First-principles data

amorphous ternary oxide containing indium and zinc in a mole ratio of 1 to 3, O atom (bonded to 2 In and 2 Zn; to 1 In and 3 Zn without the defect; 2.99 Å from the defect) at interstitial H (charge +1; as a hydroxyl; nearest metals Zn at 2.4 Å, Zn at 2.5 Å, In at 2.6 Å, In at 2.9 Å and Zn at 2.9 Å) by r2SCAN meta-GGA (remark: such values missed their lab check; a learned potential made the glass; includes a lasting rearrangement of the glass) -> ¹⁷O NMR quadrupolar coupling parameter C_Q -1.63 MHz, asymmetry ηQ of the quadrupole coupling tensor 0.13
C2H4 on the Al-terminated (10-11) surface of Ni2Al3 by RPBE//rev-vdW-DF2 (remark: the same calculation in rev-vdW-DF2 missed its lab check) -> ΔE_ads (negative for stable adsorption) -1.17 eV, E_form using CH4 gas and H2 gas as references 1.26 eV
hydroxylated wurtzite ZnO(0001) (5.6 bridging OH nm⁻²), reaction O-GaCl2* + H2O → O-GaCl(OH)* + HCl (co-reactant's ligand exchange; following O-H* + GaCl3 → O-GaCl2* + HCl; the grafted Ga is bonded to one O and one OH of the surface), 1.08 nm² cell by r2SCAN+rVV10 (remark: the polar slab has an unscreened field; the reference surface relaxed to a lower form; the saddle covers only part of the step) -> Bader charge of the reacting Ga atom at the transition state 1.79 e, Bader charge of the reacting Cl atom at the transition state -0.63 e
Mo3Si in Pm-3n, La on Mo's site, rich limits set by the pure elements or spontaneous vacancies, ignoring other compounds by r2SCAN meta-GGA (remark: not checked against measurements) -> heat of solution of bulk lanthanum at the Mo-rich limit 3.96 eV, heat of solution of bulk lanthanum at the Si-rich limit 3.52 eV
reaction of In(NH2)F2 with NH3 to form In(NH2)2F and HF in the gas phase by ωB97M-V//ωB97X-D3(BJ) -> enthalpy change from reactants to products at 298 K 41.7 kJ mol⁻¹, molar Gibbs energy change on reaction at 100 °C and a pressure of 1 bar 43.9 kJ mol⁻¹, molar Gibbs energy change on reaction at 200 °C and a pressure of 1 bar 44.1 kJ mol⁻¹, molar Gibbs energy change on reaction at 300 °C and a pressure of 1 bar 44.1 kJ mol⁻¹, molar Gibbs energy change on reaction at 400 °C and a pressure of 1 bar 43.8 kJ mol⁻¹
Si-substituted BAs (F-43m, 1.56% Si occupancy on the B site, 5.7×10²⁰ cm⁻³), periodic array of neutral dopants, at the undoped r2SCAN lattice, no spin-orbit coupling by TASK on r2SCAN geometries (remark: not checked against measurements) -> no. of mobile electrons per dopant atom 1
Si3H8 adsorbed on Si-terminated RhSi(011) (MnP type, axes b < a < c) carrying 8.8 preadsorbed Cl per nm², 1.58 nm² cell by r2SCAN+rVV10//rev-vdW-DF2 (remark: the same calculation in rev-vdW-DF2 missed its lab check on clean surfaces; an adsorbed state may be short-lived; it may split as it lands) -> weakening of adsorption relative to the clean surface (positive if weaker) 0.52 eV
single Ge impurity atom in glassy SiOₓ with x = 1.5, charge +1, Fermi level at mid-gap, mean over cells' lowest sites by HSE06 on r2SCAN geometries (remark: not checked against measurements; the glass is a bond-switching model; charge or spin leaves the guest in some cells) -> solution energy (atomic Ge reference) -0.38 eV
a-SiO2/β-Ga2O3(-201), O atom (bonded to 2 Si at 1.64 to 1.66 Å with an angle of 131°; 5.0 Å from the defect's centre; 1.5 Å into the amorphous SiO2 from the interface) at interstitial H (charge +1; 0.3 Å into the β-Ga2O3 from the interface) in a stack by HSE06 ΔSCF (remark: atoms' shifts narrowly missed their lab check; one small model of the interface; a lower structure may be missing; includes this model's interface dipole) -> O 1s core-level shift relative to the mean line in defect-free β-Ga2O3 1.95 eV
fluorinated monoclinic HfO2(-111), with 18.3 F per nm², intact adsorbed PH3, coverage 0.76 per nm² by r2SCAN on r2SCAN+rVV10 geometries (remark: the surface is metastable, as it has a lower form; a bond of the surface opens) -> ΔE_vac relative to the adsorbate-free surface -0.50 eV
saddle point for the gas-phase SiH2I2 + CH3CH(CH3)OH → SiH2IOCH(CH3)2 + HI protonolysis reaction, singlet path by ωB97X-D3(BJ) -> abs(ν_imag) 27 cm⁻¹, net charge of the first reactant fragment from Hirshfeld population analysis -0.30 e
niobium metal in Im-3m, H-N interstitial pair, 108-site supercell, 2.58 Å apart, sharing 2 host neighbours, H beside 4 Nb, N beside 6 Nb by RPBE on rescaled r2SCAN geometries (remark: not checked against measurements; the interaction reaches far, so further shells and periodic images may matter) -> binding energy Eb (positive values indicate an attractive interaction) -0.097 eV
amorphous oxide with a metal composition of In:Ga:Zn = 3:2:1, O atom (bonded to 3 In and 1 Zn at 2.04 to 2.22 Å), defect-free, quenched sample 7 by r2SCAN meta-GGA (remark: such values missed their lab check; a learned potential made the glass) -> ¹⁷O NMR quadrupolar coupling parameter C_Q 3.48 MHz, asymmetry ηQ of the quadrupole coupling tensor 0.80
tetragonal (P42/nmc) ZrO2 with Sc on 3.12% of the cation sites and V on 3.12% of the cation sites, stress-free, one quasi-random Zr30ScVO64 cell by HSE06 on r2SCAN+rVV10 geometries (remark: not checked against measurements) -> calculated Eg (counting any defect levels) 4.07 eV
interstitial H near the interface of Si3N4 on Si(111), 2.4 Å into the Si from interface 1, bonded to 1 Si at charge +1, bonded to 1 Si at charge -1 by HISS (remark: one site in one model; the same calculation in HSE06 missed its lab check) -> effective U for charge state 0 -0.63 eV
zinc telluride in F-43m, point defect Sn_Zn, neutral, Sn relaxed off the site, like an interstitial beside a vacancy, 1e20 defects/cm³ by PBEsol (partly with r2SCAN force constants) + T-matrix and Boltzmann transport (remark: the same calculation in r2SCAN missed its lab check) -> average phonon-defect scattering rate at 0.5 THz due to force-constant changes only 0.41 ns⁻¹, average phonon-defect scattering rate at 1 THz due to force-constant changes only 20 ns⁻¹, average phonon-defect scattering rate at 1.5 THz due to force-constant changes only 72 ns⁻¹, average phonon-defect scattering rate at 2 THz due to force-constant changes only 78 ns⁻¹
the gas-phase abstraction SiH2I2 + CF3 → SiHI2 + CHF3 by transition-state theory with Eckart tunneling on ωB97M-V//ωB97X-D3(BJ) -> log10 of the high-pressure-limit rate constant (cm³ molecule⁻¹ s⁻¹) at 100 °C -15.1, log10 of the high-pressure-limit rate constant (cm³ molecule⁻¹ s⁻¹) at 200 °C -14.8, log10 of the high-pressure-limit rate constant (cm³ molecule⁻¹ s⁻¹) at 300 °C -14.5, log10 of the high-pressure-limit rate constant (cm³ molecule⁻¹ s⁻¹) at 400 °C -14.3
elementary step CH3CH2OH* → CH3CH2O* + H* on Cl-covered Ru(0001) with 5.9 preadsorbed Cl atoms per nm², 1.02 nm² cell by r2SCAN+rVV10//rev-vdW-DF2 (remark: the same calculation in rev-vdW-DF2 missed its lab check on clean surfaces' barriers; any barrier to entering the layer is left out) -> TS energy vs. gas-phase reactant -0.10 eV
C54 TiSi2 with Al substituted on Ti sites at the (101) twin boundary, one solute atom per 0.80 nm², with a the shortest axis and c the longest by RPBE (remark: not checked against measurements) -> ΔE_seg for the lowest-energy segregation site, bulk TiSi2 substitutional reference (negative = attractive) -0.22 eV
Q³ α-cristobalite SiO2(101) surface (4.9 SiOH nm⁻²), band of the antisymmetric deformation of CH3 bonded to C (2 modes per cell) at the reacting site after the step O-MoCl4* + BEt3 → O-MoEtCl3* + BEt2Cl (earlier: MoCl5 binds at O-H and loses Cl as HCl), 1.6 nm² cell by DFT (PBEsol) (remark: such values missed their lab check in r2SCAN+rVV10; the product may have lower forms) -> intensity-weighted average harmonic wavenumber 1397 cm⁻¹
Al-terminated NiAl(100) with one Al atom in the surface plane replaced by W by RPBE on rescaled rev-vdW-DF2 geometries (remark: the same calculation in rev-vdW-DF2 missed its lab check on pure metals; the clean slab may be magnetic) -> energy to replace one aluminum atom with tungsten using the elemental solids as reservoirs 2.57 eV
the reaction CHCHCHCHCC* → CCHCHCHCC* + H* on Rh(100) by RPBE//rev-vdW-DF2 -> energy barrier for the surface reaction from the adsorbed initial state 0.72 eV
Mo substituting for Al at the Σ5 (310)[001] symmetric tilt grain boundary in θ-CuAl2, 1.1 solute atoms per nm² by r2SCAN meta-GGA (remark: may include another fault beside the boundary) -> minimum Mo-Al internuclear distance 2.60 Å, minimum Mo-Cu internuclear distance 2.73 Å, grain boundary expansion relative to the clean boundary, measured along the boundary normal 0.01 Å
bare (-111) surface of monoclinic ZrO2, surface Zr atom (bonded to 6 O and H; 1.1 Å below the adsorbate-free surface's top heavy atom) beside intact adsorbed SiH2(NEt2)2, coverage 0.75 per nm² by PBEsol ΔSCF on r2SCAN+rVV10 geometries (remark: its lab check passed, but had no case like this; less sure for a transition metal in a compound) -> ΔBE(Zr 3d5/2) vs. the substrate peak 0.04 eV